r²SCAN gives orthorhombic NaNb3O8 (space group Pccm) a crystal density of 5.48 g/cm3, a signed distance to the hull of all other phases (positive above) of 121 meV/atom and a cohesive energy Ec of 6.32 eV atom⁻¹. r²SCAN predicts that NaNiF3 (space group Cmcm) has a crystal density of 4.20 g/cm3, a signed distance to the hull of all other phases (positive above) of 15 meV/atom and a cohesive energy Ec of 4.23 eV atom⁻¹. r²SCAN gives BaB2O4 (space group R-3) a crystal density of 3.70 g/cm3 and a cohesive energy Ec of 6.58 eV atom⁻¹. Measurements on BaB2O4 (R3c) find a density of 3.751 g/cm³ (single crystal, X-ray density, X-ray diffraction). r2SCAN+U gives high-temperature clinopyroxene LiCrSi2O6 a crystal density of 3.43 g/cm3 and a signed distance to the hull of all other phases (positive above) of -8 meV/atom. r2SCAN+rVV10 predicts that trigonal W2Se7 (space group P3m1) has a crystal density of 7.34 g/cm3, a signed distance to the hull of all other phases (positive above) of 79 meV/atom and a cohesive energy Ec of 4.30 eV atom⁻¹. r²SCAN predicts that Zr2Mn3Be (space group R-3m) has a crystal density of 6.27 g/cm3, a cohesive energy Ec of 4.26 eV atom⁻¹ and an electronic density of states at the Fermi level N(EF) of 0.857 per eV per atom. r²SCAN predicts that trigonal NaScF4 (space group P3) has a crystal density of 3.79 g/cm3 and a cohesive energy Ec of 5.25 eV atom⁻¹. r2SCAN+U+rVV10 predicts that triclinic KVMoCl6 (space group P1) has a crystal density of 2.70 g/cm3. r2SCAN+rVV10 gives orthorhombic Cs4AsI (space group Pmc2_1) a crystal density of 4.16 g/cm3 and a cohesive energy Ec of 2.14 eV atom⁻¹. r²SCAN gives La2Fe2O3S2 (space group I4/mmm) a crystal density of 5.70 g/cm3, a signed distance to the hull of all other phases (positive above) of 35 meV/atom and a cohesive energy Ec of 5.85 eV atom⁻¹. r2SCAN+rVV10 predicts that monoclinic FePS (space group P2_1/c) has a crystal density of 5.03 g/cm3, a signed distance to the hull of all other phases (positive above) of -21 meV/atom and a cohesive energy Ec of 4.39 eV atom⁻¹. In the lab, it shows a density of 4.84 g/cm³ (arsenopyrite type, 298 K, X-ray density). r2SCAN+rVV10 gives VNi2Sb2 (space group I-42d) a crystal density of 7.33 g/cm3, a cohesive energy Ec of 4.24 eV atom⁻¹ and an electronic density of states at the Fermi level N(EF) of 0.633 per eV per atom.